With r2SCAN on HSE06 geometries, we obtain for the N$_{i}$-Sc$_{Ga}$ associate in wurtzite GaN (charge 0, spin 1/2, about C1 symmetry, nucleus: Ga with 4 N at 1.93 to 1.96 Å, 4.48 Å from the atom with the most spin) a nuclear quadrupole coupling constant (NQCC) of gallium-69 of 5.28 MHz and a spin density integrated over the atom's Voronoi cell of 0.003 electrons. With DD-PBE0 on HSE06 geometries, we obtain for the V$_{Ga}$-In$_{Ga}$ associate in beta-Ga$_2$O$_3$ (charge -1, spin 1, on the Ga site with 4 O at a mean 1.84 Å and the Ga site with 6 O at a mean 2.00 Å, about Cs symmetry, nucleus: Ga with 6 O at 1.92 to 2.10 Å, 8.52 Å from the atom with the most spin, mean of 2 alike) a nuclear quadrupole coupling constant (NQCC) of gallium-69 of 12.5 MHz and a spin density integrated over the atom's Voronoi cell of -0.006 electrons.